DFT results

We ran HSE06 on ilmenite-type ZnGeO3 (R-3) and found that its theoretical energy band gap is 4.5 eV.
When trigonal Hg₃GaAsTeF₄ (P3m1, trigonal) is calculated with r2SCAN+rVV10, the D_calc is 7.48 g/cm3 and the E_coh is 2.90 eV atom⁻¹.